Simulation summary

* low-density amorphous InGaZnO$_{4}$ (4.75 g/cm³), Zn atom (bonded to 4 O at 1.88 to 2.34 Å), defect-free, quenched sample 8: r²SCAN with semicore states (remark: such values missed their lab check; a learned potential made the glass; the sign means little, as η is near 1) QCC C_Q for Zn-67 -38.2 MHz